First-principles data

H₄KMgRb (100) (#107), 4.1 Å film | DFT-r2SCAN | ionization potential (IP) 3.73 eV
Nb2WAlC2 (P3m1) | DFT-PBEsol | N(E) within ~0.4 eV of EF 0.413 states/eV per atom
P₂ScZr (#166), V(Zr)⁰, 52-atom cell | HISS | N(E) within ~0.4 eV of EF 0.230 states/eV per atom
Pb₆STe₅ (10-10) (#164), 11.7 Å film | DFT (LDA) (remark: doubtful: it includes the strain energy of another functional's geometry) | specific surface energy 0.57 J/m2
Co₂ScTi (#225) | MACE-MPA-0 (machine-learned potential) | volume 14.2 Å^3/atom
wurtzite AlN (#186), Pt(Al), 1 in 36 | DFT-HSE06 (remark: doubtful: it includes the strain energy of another functional's geometry) | ΔE_sub 7.74 eV
CsTlTeSe2 (C2/m), (010) surface, 8.1 Å film | DFT (LDA) | ionization potential (IP) 4.04 eV
TiZn₃Zr₂ (101) (#123), 12.2 Å film | DFT (LDA) | theoretical band gap Eg 0.00 eV
SrMgAl4 (P6/mmm) | DFT-PBEsol | compression modulus 46 GPa
CoFeMn₂NiPd (#107) | DFT-r2SCAN | ΔHf -0.23 eV/atom
Mg4ZnCd3Te8 (C2) | PET-OMat-S+D3(BJ) (machine-learned potential) | compression modulus 39 GPa
PtS₃SeTe (#2) | r2SCAN+rVV10 | volume 22.6 Å^3/atom
La₄Ni₃Pb₄ (#146), K(La) (7-fold site), 1 in 12 | DFT-PBEsol | N(E) within ~0.4 eV of EF 0.734 states/eV per atom
Se (#63) | OFR2 | theoretical band gap Eg 0.00 eV [measured: Se (hexagonal, P3121): band gap = 1.74 eV (300 K, direct)]
Rh₂SnY (#139) | DFT-PBEsol | θD from elastic constants 307.1 K
Mg6LaSc (P4/mmm), W substituting for Sc, 1 in 4 | DFT-HSE06 (remark: doubtful: it includes the strain energy of another functional's geometry) | ΔE_sub 3.66 eV
AsIrTe (010) (#29), 12.3 Å film | rev-vdW-DF2 | ionization potential (IP) 5.20 eV
NbS₃SeW (#156) | DFT-r2SCAN | N(E) within ~0.4 eV of EF 0.370 states/eV per atom
Al₃Ga₃PSb₅ (#25), Al(Ga)⁰ (site 2 of 3), 24-atom cell | r2SCAN0 | theoretical max. energy gap near EF 1.795 eV | theoretical ε(lowest unoccupied) − ε(highest occupied) 1.795 eV
ZnAl (P4/nmm), neutral Zn-on-Al antisite, 32-atom cell | DFT-r2SCAN | average outward relaxation of the first-neighbor shell around the defect -0.005 Å | maximum host-atom displacement Δr_max 0.016 Å
Cd2SiGeO6 (R3) | DFT-r2SCAN | electron effective mass 0.26 m_e
S₂Zr₅ (001) (#15), 15.9 Å film | DFT-r2SCAN | specific surface energy 1.68 J/m2
Cr₂Ti (#227), Rh(Ti), 1 in 8 | DFT-HSE06 | N(E) within ~0.4 eV of EF 0.573 states/eV per atom
Mg2LaSi2 (I4/mmm), neutral Mg vacancy, 25-atom cell, from the pure elements | DFT (LDA) (remark: doubtful: it includes the strain energy of another functional's geometry) | energy of formation 1.66 eV
As₂CdGeRb (110) (#2), 12.5 Å film | DFT-PBEsol | theoretical band gap Eg 0.90 eV
CaIn₄Pd (#11), V(In)⁰ (next to 6 In), 24-atom cell, from the pure elements | DFT-HSE06 (remark: doubtful: it includes the strain energy of another functional's geometry) | energy of formation 1.09 eV
Co₄Ni₃Pd₃ (#156), Zn(Pd) (site 3 of 3), 16.7% Zn | DFT-HSE06 (remark: doubtful: the cell isn't fully relaxed) | N(E) within ~0.4 eV of EF 0.383 states/eV per atom | spin polarization near the Fermi level -35.97 % | total spin magnetic moment of the cell 23.17 Bohr magnetons | largest single-site spin moment (m_max) 2.317 Bohr magnetons
Zr5Sb3P (P63/mcm) | mBEEF | N(E) within ~0.4 eV of EF 0.547 states/eV per atom
Ag₈In₂Mg (001) (#12), 12.6 Å film | DFT-PBEsol | electron work function 4.21 eV
Al₆Co₂Ni₃Pt (100) (#10), 18.3 Å film | DFT-PBEsol | specific surface energy 1.93 J/m2
CrFeSb₄ (110) (#10), 11.1 Å film | HSE12s | N(E) within ~0.2 eV of EF 0.194 states/eV per atom | spin polarization near the Fermi level 66.43 % | largest single-site spin moment (m_max) 3.913 Bohr magnetons
Bi₂CaO₄ (110) (#12), 13.3 Å film | SOGGA (remark: doubtful: it includes the strain energy of another functional's geometry) | specific surface energy 0.63 J/m2